Simulation summary

## NH2 adsorbed on AlN(0001), with NH2 on three in four of the top Al atoms and NH3 on the rest, coverage 1.00 per nm², intact
RPBE-D3//r2SCAN+rVV10 results
remark: not checked against measurements; the slab has an unscreened polarization field
ΔE_ads (negative means binding): -0.24 eV

## LiNi2Si (Fm-3m), r2SCAN structure
HSE06 results
specific Sharvin conductance, (001) plane: 1.13 ×10¹⁵ S/m²
specific Sharvin conductance, (110) plane: 1.18 ×10¹⁵ S/m²
specific Sharvin conductance, (111) plane: 1.23 ×10¹⁵ S/m²

## oxygen interstitial (O_i) in a-In-Ga-Zn-O with In:Ga:Zn = 3:1:1, mean over sites
r²SCAN results
remark: a learned potential made the glass; not checked against measurements, and a related check on crystals missed; the RPA puts such levels lower in energy
(0/2-) defect level below the bottom of the conduction band: 0.49 eV

## one Mn atom on a free-standing 1H-WSe2 sheet with an O impurity on one Se site of the upper surface, where it lands from above
r2SCAN+rVV10 results
Bader charge on the Mn atom: 0.67 e
local magnetic moment on the Mn atom from Hirshfeld partitioning: 5.13 Bohr magnetons
net magnetic moment (spin): 5 Bohr magnetons
minimum Mn–O distance: 2.07 Å
minimum Mn–Se distance: 2.83 Å
minimum Mn–W distance: 3.18 Å

## gaseous Mg(NMe2), name: (dimethylamido)magnesium
binary-encounter-Bethe (BEB) theory on Hartree-Fock orbitals with an ωB97M-V threshold results
remark: not checked against measurements
total ionisation cross section σ_ion for 8 eV electrons: 0.334 Å²
total ionisation cross section σ_ion for 10 eV electrons: 1.29 Å²
total ionisation cross section σ_ion for 12 eV electrons: 2.16 Å²
total ionisation cross section σ_ion for 15 eV electrons: 3.54 Å²
total ionisation cross section σ_ion for 20 eV electrons: 6.00 Å²
total ionisation cross section σ_ion for 30 eV electrons: 9.15 Å²

## amorphous GaZnO_x (Ga/Zn = 1/2), Ga atom (with a share of the trapped electrons; neighbours O at 1.90, 2.01 and 2.06 Å; nearest metal Zn at 2.57 Å; 1.47 Å from the defect) at an O vacancy (charge 0; the missing O was bonded to 1 Ga and 2 Zn; nearest metals Ga at 1.5 Å, Zn at 1.6 Å, Zn at 2.0 Å, Ga at 3.1 Å and Zn at 3.6 Å)
HSE06 on r2SCAN geometries results
remark: such values missed their lab check; a learned potential made the glass
gallium-71 quadrupolar coupling C_Q: -30.8 MHz
quadrupolar asymmetry: 0.10

## adlayer of MoCp on Mo(111), 1.2 nm² cell
RPBE//rev-vdW-DF2 results
remark: not checked against measurements; a forced packing, past saturation
average formation energy per adsorbed species at 4.2 per square nanometre, referred to solid molybdenum and the gases CH4 and H2: 6.22 eV
average formation energy per adsorbed species at 5.8 per square nanometre, referred to solid molybdenum and the gases CH4 and H2: 7.23 eV

## gaseous SnH2(py), name: dihydrido(pyridine)tin
binary-encounter-Bethe (BEB) theory on Hartree-Fock orbitals with an ωB97M-V threshold results
remark: not checked against measurements
total ionisation cross section σ_ion for 8 eV electrons: 0.308 Å²
total ionisation cross section σ_ion for 10 eV electrons: 1.29 Å²
total ionisation cross section σ_ion for 12 eV electrons: 2.71 Å²
total ionisation cross section σ_ion for 15 eV electrons: 4.91 Å²
total ionisation cross section σ_ion for 20 eV electrons: 8.37 Å²
total ionisation cross section σ_ion for 30 eV electrons: 13.2 Å²

## clean MgO(100), surface Mg atom (bonded to 5 O, and to Cl of the adsorbate; 0.1 Å above the adsorbate-free surface's top heavy atom; one of 4 alike) beside intact adsorbed SiCl4, coverage 0.71 per nm²
PBEsol ΔSCF on r2SCAN+rVV10 geometries results
remark: its lab check passed, but had no case like this; its calibration, in a metal, may not carry over; a bond of the surface opens
BE(Mg 2p3/2) relative to E_vac of the surface prior to adsorption (single-line experimental calibration): 53.85 eV

## bare W(110), reaction Hhfac → hfac* + H* (by O-H scission; Hhfac = hexafluoroacetylacetone (enol)), 1.13 nm² cell, gas at 10 Pa
transition-state theory on rev-vdW-DF2//r2SCAN+rVV10 results
remark: this method missed its lab check on sticking probabilities
log10 of net reaction events per site per second at 150 °C, disregarding competing reactions: 4.1
log10 of net reaction events per site per second at 250 °C, disregarding competing reactions: 4.2
log10 of net reaction events per site per second at 350 °C, disregarding competing reactions: 4.2
log10 of net reaction events per site per second at 450 °C, disregarding competing reactions: 4.1

## gas-phase reaction Fe(Me-amd)2 → Fe(Me-amd) + Me-amd, Me-amd: N,N'-dimethylacetamidinato
PBE0-D3(BJ) results
remark: not checked against measurements; a ground state's spin is unsure
BDE_298: 384.5 kJ/mol
entropy change of the reaction at 298 K and 1 bar: 182 J/(mol K)

## Ir (Fm-3m), free-standing 1.09 nm thick (110) film, 8 atomic layers, with 9.5 N atoms/nm² adsorbed in an ordered layer on the top face, 300 K, current along [1-10], by projection on atomic spheres
r²SCAN results
remark: the adsorbed layer is unstable against desorbing as molecules
fraction of the ballistic conductance carried by the adsorbed N atoms: 1.5 %
relative contribution of atomic layer 1 from the top to the ballistic conductance: 11.1 %
relative contribution of atomic layer 2 from the top to the ballistic conductance: 12.6 %
relative contribution of atomic layer 3 from the top to the ballistic conductance: 13.4 %
relative contribution of atomic layer 4 from the top to the ballistic conductance: 10.5 %
relative contribution of atomic layer 5 from the top to the ballistic conductance: 10.4 %

## homogeneous gas reaction Si2H6 + SiH2 → Si3H8 (bond insertion)
ωB97M-V//ωB97X-D3(BJ) results
ΔrH(298 K): -223.5 kJ/mol
ΔG_rxn (100 °C, 1 bar): -171.1 kJ/mol
ΔG_rxn (200 °C, 1 bar): -156.5 kJ/mol
ΔG_rxn (300 °C, 1 bar): -142.0 kJ/mol
ΔG_rxn (400 °C, 1 bar): -127.5 kJ/mol

## amorphous Ga-Zn oxide (Ga:Zn = 5:1), Ga atom (neighbours O at 1.91, 1.92, 2.00 and 2.02 Å; nearest metal Ga at 2.87 Å; 1.79 Å from the defect) with the most spin in its sphere at an O vacancy (charge +1; the missing O was bonded to 2 Ga and 1 Zn; nearest metals Ga at 1.8 Å, Ga at 2.1 Å, Zn at 2.4 Å, Ga at 2.8 Å and Ga at 3.2 Å)
r²SCAN results
remark: a learned potential made the glass; this form is never the stable one in HSE06
spin-up minus spin-down s-electron count in the atomic PAW sphere: 0.123 electrons
p-projected spin density integrated over the atomic PAW sphere: 0.067 electrons
d-orbital spin population in the atom's PAW sphere: 0.005 electrons

## amorphous 2:1:2 indium-gallium-zinc oxide, O atom (bonded to 1 In, 1 Ga and 2 Zn at 1.90 to 2.11 Å), defect-free, quenched sample 1
r2SCAN with semicore states results
remark: such values missed their lab check; a learned potential made the glass
C_Q(¹⁷O): 1.41 MHz

## splitting of RuH(PF2)2(PF3)2* into co-products RuH(PF2)2(PF3)* and PF3* on the (0001) face of ruthenium
harmonic transition-state theory on RPBE//rev-vdW-DF2 results
remark: the barrier may be far too high, as the path may not begin at the reactant's lowest pose; the path may not begin at the reactant's pose
log10(k_rev/s⁻¹) at 300 °C, per site at unit coverages: 0.8

## (100) HfF4, reaction Hf* + 4 F* + 2 SiCl4(g) → Hf vacancy + HfF2Cl2(g) + 2 SiFCl3(g) at a top Hf atom (originally bonded to 6 F), 1.52 nm² cell
ωB97M-V//r2SCAN+rVV10 results
remark: r2SCAN+rVV10 missed its lab check on which materials etch
overall reaction energy per atom removed: 3.01 eV

## Rh_4 cluster on an h-BN monolayer, lowest form found, unreacted with the surface
PBEsol results
remark: the same calculation in r2SCAN+rVV10 missed its lab check
cluster binding energy per atom vs. separated adatoms on the surface (positive = bound): 1.96 eV
energy required to detach a single atom from the cluster onto the bare surface as an isolated adatom: 3.61 eV
formation energy per atom relative to the bulk metal: 3.02 eV
Eb = (E_slab + n E_atom − E_cluster/slab)/n: 3.65 eV
energy cost of dividing into two surface-bound clusters with 2 and 2 atoms: 4.01 eV

## gas-phase dissociative ionization e⁻ + Ge(OH)(acac) → Ge(acac) + OH⁺ + 2 e⁻, acac: acetylacetonato
B2GP-PLYP-D3(BJ)//ωB97X-D3(BJ) results
remark: not checked against measurements
thermochemical threshold at 0 K: 17.39 eV

## single Cu adatom at a type-A step edge (square microfacet) of Al(111)
transition-state theory on r2SCAN+rVV10 results
remark: this method missed its lab check on barriers
single-path rate of adatom descent at the step via the hopping mechanism at 25 °C: 2.4e+06 s⁻¹
single-path rate of adatom descent at the step via the hopping mechanism at 100 °C: 4.1e+07 s⁻¹
single-path rate of adatom descent at the step via the hopping mechanism at 250 °C: 1e+09 s⁻¹
single-path rate of adatom descent at the step via the hopping mechanism at 400 °C: 6.1e+09 s⁻¹

## IrHF3⁺ → H⁺ + IrF3 in the gas phase
ωB97M-V//ωB97X-D3(BJ) results
remark: not checked against measurements
energy change on dissociation at 0 K: 5.65 eV

## diamond cubic Si (Fd-3m), N on Si's site next to N on Si's site, charge 0, D3d symmetry, atom: one of the defect's two N, with 3 Si as neighbours
r²SCAN results
largest eigenvalue of the on-site force-constant matrix (all other atoms held fixed): 19.5 eV/Å²
on-site force constant along the intermediate principal axis (all other atoms fixed): 19.4 eV/Å²
on-site force constant along the softest direction (all other atoms fixed): 6.19 eV/Å²

## bare C54-TiSi2(001), reaction Ru(chd)(CO)3 → Ru(chd)(CO)2* + CO* (with further changes of bonds; Ru(chd)(CO)3 = tricarbonyl(1,3-cyclohexadiene)ruthenium), 1.57 nm² cell, gas at 10 Pa
transition-state theory on optB88-vdW//r2SCAN+rVV10 results
remark: r2SCAN+rVV10 missed its lab check on sticking probabilities; other bonds change too; the slab has a lower form; with estimated vibrations
log kb (base 10, backward reaction, s⁻¹) at 250 °C: 1.3
log10 of the reaction probability per impingement at T = 250 °C: 0.0

## single silicon atom adsorbed on the Lu/Si-terminated (001) face of LuSi in the CrB structure, ideal cut
r²SCAN results
remark: not checked against measurements; this ideal face wouldn't be stable in equilibrium
harmonic TST attempt frequency for the [100] hop: 40 THz
magnitude of the imaginary mode frequency at the saddle point for the hop along [100]: 3.0 THz